B3LYP-D4/C-PCM predicts that the breaking of the Si-O bond in a cluster model of SiO2, Si(OSiH3)F2-OSiH3, on reaction with H3PO4 in the aqueous phase (explicit solvation by 3 further H2O, 1 mol dm⁻³ etchant, by an associative mechanism) (remark: this method missed its lab check) has a free-energy increase ΔG at 25 °C between the two states identified by ωB97M-V as setting the barrier of 57.9 kJ mol⁻¹. r²SCAN+rVV10 gives the reaction BH3(g) → BH2* + H* (dissociative adsorption; BH2 goes to the Si atom and H to the P atom) at the two atoms of one dimer (bare Si and bare P) on clean Si(001) 2×1 (surface supercell of 2.36 nm²) a transition-state interatomic distance of the B–Si bond made in the reaction of 2.10 Å, a transition-state interatomic distance of the H–P bond made in the reaction of 2.07 Å, a transition-state interatomic distance of the B–H bond broken in the reaction of 1.24 Å and a lower bound on the TS imaginary frequency of 563 cm-1. r²SCAN+rVV10 predicts that the reaction O-SiH2(NEt2)* + N2O → O-SiH(NEt2)(OH)* + N2 (oxidant's insertion; following O-H* + SiH2(NEt2)2 → O-SiH2(NEt2)* + HNEt2; the grafted Si is bonded to one O of the surface) on α-cristobalite SiO2(101) terminated by 4.9 non-geminal single silanol groups per nm² (surface supercell of 1.63 nm²) (remark: not checked against measurements) has an adsorption energy before reaction (negative if bound) of -0.26 eV, an energy of the separated products relative to the separated reactants of -4.01 eV, a best-site reaction energy including product desorption, from separated reactants to separated products (best of the sites found) of -4.25 eV, an energy of the adsorbed products relative to the separated reactants, before desorption of -4.20 eV and an energy of desorption of the gaseous product of 0.19 eV. RPBE//r²SCAN+rVV10 predicts that the etch step *GaF3 + HF(g) → *GaF3-F + H (on 1 O) (HF splitting its H-F bond) on fluorinated β-Ga2O3(010), with 2.9 terminal F and 8.7 bridging F per nm² (in-plane cell area of 1.37 nm²) (remark: not checked against measurements; the surface is metastable, as it has a lower form) has a reactant adsorption energy (negative if bound) of -0.72 eV and an E(product) − E(separated reactants) of -0.33 eV. PBE0-D3(BJ) on r²SCAN+rVV10 geometries gives the reaction Si-CH3 + HF → Si-F + CH4 of one molecule with one Si-CH3 bond in hydrogenated amorphous silicon carbonitride (SiCN:H) with 39% H (modelled as Si36N22C28H54) (at one 1.85 Å bond picked for a low product, with the attacked Si bonded to 2 N and 2 C, and the leaving C to 3 H and 1 Si at angles of 108°, 110° and 114° to the bond) (remark: the glass is a bond-switching model) a theoretical HOMO–LUMO gap at Γ of the initial molecule-free cell of 5.67 eV, a theoretical Eg(Γ) of the cell in the reactant complex of 5.64 eV and a theoretical cell bandgap at the Γ point after the reaction of 5.68 eV. r²SCAN+rVV10 with HSE06 band edges + a hydrogenic model with r²SCAN's band mass predicts that the Zn_i defect in In3AlAs4 [#215] (chemically ordered alloy) (remark: a lower state may be missing; spin-orbit coupling matters here, and is left out) has an E(2+/1+) - E_VBM of 1.01 eV, an E_CBM - E(2+/1+) of 0.02 eV, an E(1+/0) - E_VBM of 1.03 eV and an E_CBM - E(1+/0) of 0.00 eV. PBEsol gives the band of the symmetric Al-O stretch of O bonded to two Al and Hf (mixed with the Hf-O stretch of O bonded to two Al and Hf; skeletal bend at Al bonded to six O; one mode per cell) at the reacting site after the step O-H* + Hf(OMe)4 → O-Hf(OMe)3* + MeOH on hydroxylated (0001) surface of α-Al2O3 at a bridging OH coverage of 15.3 nm⁻² (simulation cell of 1.4 nm²) (remark: the product may have lower forms) an average length of the stretching bonds of 1.805 Å. r²SCAN+rVV10 predicts that the reaction MoF6 → MoF5* + F* at a full inhibitor layer of acetic acid (bound by AcOH → C2H3O2* + ½ H2; 5.6 per nm²) on bare TiN(100) (1.78 nm² cell) (remark: not checked against measurements; from a constrained structure, not a true saddle; the inhibitors move aside, over an unknown barrier; the top may be a constrained point on the way into the layer) has a TS energy relative to separated reactants of -0.62 eV and a TS energy on the inhibited surface relative to that on the uninhibited surface, each at its best site of 3.95 eV. scalar-relativistic Hartree-Fock predicts that a pair of neutral Cs and Re atoms in vacuum (lowest electronic state found, unrestricted calculation) (remark: unlike r2SCAN's) has an excess of α over β electrons at an interatomic distance of 0.4 Å of 2, an excess of α over β electrons at an interatomic distance of 1.2 Å of 0.00, an excess of α over β electrons at an interatomic distance of 1.8 Å of 2, an excess of α over β electrons at an interatomic distance of 2 Å of 4, an excess of α over β electrons at an interatomic distance of 2.8 Å of 6 and an excess of α over β electrons at an interatomic distance of 3 Å of 6. rev-vdW-DF2 gives NH2 adsorbed on Al-terminated θ-CuAl2(001) (A = 1.46 nm²) (remark: not checked against measurements; the surface itself rearranges; may be far too high, as forms that rebuild the surface were set aside) an E_f per adsorbate at 13.0 nm⁻² (average, referenced to NH3(g) and H2(g)) of -0.73 eV. optB88-vdW//rev-vdW-DF2 gives the reaction Pt(MeCp)(CH3)3(g) + 1/3 Si3H8(g) → PtSi(s) + cyclo[C(CH2)CHCHCHCH](g) + 3/2 C2H4(g) + 10/3 H2(g) (remark: this method missed its lab check, putting depositions too far uphill) a reaction energy without zero-point or thermal corrections of 0.08 eV, a reaction free energy ΔG(T = 200 °C, pi = 1 bar for each gas) of -3.05 eV, a reaction free energy ΔG(T = 300 °C, pi = 1 bar for each gas) of -3.58 eV and a reaction free energy ΔG(T = 400 °C, pi = 1 bar for each gas) of -4.12 eV. HSE06 at r²SCAN's lattice predicts that a defect pair of substitutional S on the C site and substitutional vanadium on the Si site in 4H-SiC [#186] (4H polytype, charge +2, Cs but nearly C3v symmetry, atom: the defect's S, with 3 Si and 1 V as neighbours) has a highest single-atom vibrational wavenumber with all other atoms frozen of 402 cm-1. rev-vdW-DF2//r²SCAN+rVV10 gives the reaction BH3(g) → BH2* + H* (dissociative adsorption; BH2 goes to the Ge atom and H to the Si atom) at the two atoms of one dimer (bare Si and bare Ge) on otherwise H-saturated Si(001)(2×1) (surface supercell of 2.36 nm²) (remark: r2SCAN+rVV10 missed its lab check on barriers) an Ea from the adsorbed state of 0.07 eV and a transition state energy with respect to the isolated reactants of -1.66 eV. CCSD(T)//ωB97X-D3(BJ) predicts that the reaction InCl2(OH2)(g) → InCl(OH2)(g) + Cl(g) (remark: not checked against measurements) has a bond dissociation energy at 0 K of 2.03 eV. HSE06 on r²SCAN+rVV10 geometries predicts that Hf0.5Zr0.5O2 in the polar orthorhombic phase (space group Pca2_1, No. 29) with uncompensated V_O on 1.56% of O sites (fully relaxed at zero stress, one Hf16Zr16O63 special quasirandom structure, uniform switching path that exchanges the polar and spacer layers) has a theoretical VBM–CBM gap (at the transition state) of 2.31 eV. binary-encounter-Bethe (BEB) theory on Hartree-Fock orbitals with an ωB97M-V threshold gives gaseous B(OEt)3 (name: triethoxyborane (TEB)) (remark: not checked against measurements) a total electron-impact ionization cross section Q_ion(100 eV) of 21.4 Å², a total electron-impact ionization cross section Q_ion(200 eV) of 17.6 Å², a total electron-impact ionization cross section Q_ion(500 eV) of 10.6 Å² and a total electron-impact ionization cross section Q_ion(1000 eV) of 6.49 Å².